Compound & Symmetry & System & Theory & Remark & Result & experiment \\
\hline
beta-lead monoxide & - & external pressure of 2 GPa & v2-sregTM & - & calculated Eg 2.02 eV & PbO (massicot, Pbcm) at ambient pressure: band gap = 2.8 eV \\
Ni4CuAgIn6 & P2/m & - & PET-OMat-S (machine-learned potential) & - & cell volume per atom 18.7 Å^3/atom & - \\
Fe5Co2Ni & R3m & - & EAM (force field) & - & cell volume per atom 11.5 Å^3/atom & - \\
BaAgAlF6 & P312 & at 1.5 GPa & PET-MAD-S 1.6 (machine-learned potential) & - & cell volume per atom 15.8 Å^3/atom & - \\
YMn2GeSi & I4mm & - & MACE-MPA-0 (machine-learned potential) & - & cell volume per atom 16.4 Å^3/atom & - \\
Al3PAs2 & I-4m2 & - & HSE06 & - & calculated Eg 2.13 eV & - \\
TiRh2Al5 & Cm & - & HSE06 & - & average DOS within approximately ±0.2 eV of the Fermi level 0.375 states/eV per atom & - \\
Rb4NiO4 & C2/m & - & r²SCAN & - & cell volume per atom 19.9 Å^3/atom & - \\
β-CuCNS & P6_3mc & - & r²SCAN & - & effective mass of electrons 0.76 m0 & - \\
Nb5Si3 & I4/mcm & at 4 GPa & vdW-DF2 & - & calculated Eg 0.00 eV & Nb5Si3 (I4/mcm) at ambient pressure: band gap = 0 eV (metallic, no gap) \\
Mo4SSe3Te4 & Cm & - & rev-vdW-DF2 & - & cell volume per atom 22.7 Å^3/atom & - \\
SrCd2N2 & P-3m1 & - & r²SCAN & - & single-crystal elastic constant C44 61.07 GPa; Poisson's ratio (Voigt–Reuss–Hill average) 0.268; longitudinal wave speed cL in a polycrystal 5.009 km/s; polycrystalline shear wave velocity 2.821 km/s; Debye temperature (elastic) 365.8 K & - \\
Cs2NaYbCl6 & Fm-3m & - & rSCAN & - & effective mass of electrons 1.28 m0 & - \\
W8Pt & I4/mmm & - & BLYP & - & average DOS within approximately ±0.2 eV of the Fermi level 0.825 states/eV per atom & - \\
D019 Ti3In & - & - & PBEsol & - & average DOS within approximately ±0.2 eV of the Fermi level 0.993 states/eV per atom & - \\
Cu6MgGe & Cmmm & P4/mmm ordering & PBEsol & - & cell volume per atom 12.5 Å^3/atom & - \\
Ca4MgTe5 & R-3m & - & SOGGA & - & harmonic average of the effective mass of holes over crystal directions 0.346 m0 & - \\
Ca3MgGe6 & Pm & - & r²SCAN & - & a 6.728 Å; b 4.295 Å; unit-cell parameter c 9.180 Å; ρ 3.633 g/cc; mean distance to the closest neighbouring atom 2.636 Å; cell angle beta (conventional cell) 91.17 deg & - \\
Pb3Zn3S2Se4 & Cm & - & PBEsol & - & harmonic average of the effective mass of holes over crystal directions 0.640 m0 & - \\
SnTiSe4 & P-42c & on the lattice of SnGeSe4 & r²SCAN & - & average DOS within approximately ±0.4 eV of the Fermi level 0.148 states/eV per atom & - \\
Si2H7N3O2 & P-1 & - & r2SCAN+D3(BJ) & doubtful & unit-cell parameter c 9.880 Å & - \\
Zr2IrNiGe4 & Pm & under uniaxial strain of -1.5% in the [001] direction & r²SCAN & - & average DOS within approximately ±0.2 eV of the Fermi level 0.322 states/eV per atom; energy relative to the unstrained structure 1.724 meV atom⁻¹; uniaxial stress σ (positive in tension) -2.022 GPa & - \\
Ga2Si2S7 & C2/m & - & SCAN & - & cell volume per atom 21.6 Å^3/atom & - \\
MnFePtCo & Imm2 & under uniaxial strain of -1.2% in the [100] direction & LDA & - & average DOS within approximately ±0.4 eV of the Fermi level 1.455 states/eV per atom; maximum site-projected spin moment 2.089 μ_B & - \\
YSc6InN8 & C2/m & +2% biaxial strain in the (001) plane & r²SCAN & - & calculated Eg^dir 0.808 eV & - \\
hexagonal GeSb4Te7 & P-3m1 & +4.5% shear strain between [11-20] and [1-100] & r2SCAN+rVV10 & - & energy relative to the unstrained structure 6.279 meV atom⁻¹; shearing stress (τ) 1.400 GPa & - \\
lead hafnium oxide (PbHfO3) & I4/m & - & r²SCAN & - & ΔEf -2.78 eV atom⁻¹ & - \\
La4SnPbO10 & P2/m & - & PBEsol & - & effective mass of electrons 0.39 m0 & - \\
Cu2HfSSe2 & C2/m & under uniaxial strain of +2.4% in the [010] direction & HSE06 & - & longest center-to-vertex distance in the Se coordination polyhedron 2.862 Å; mean transverse strain ε_trans -0.683 % & - \\
SnPbSSe & P2/m & - & MACE-MPA-0 (machine-learned potential) & without LO-TO splitting & ω_max(Γ) 196 cm⁻¹ & - \\
In3Ga4P3Sb4 & R3m & under uniaxial strain of +1.5% in the [0001] direction & r²SCAN & - & calculated Eg 0.00 eV & - \\
Sn3SeTe2 & P-3m1 & under uniaxial strain of +0.5% in the [0001] direction & PET-OMAD-S (machine-learned potential) & - & cell volume per atom 29.4 Å^3/atom & - \\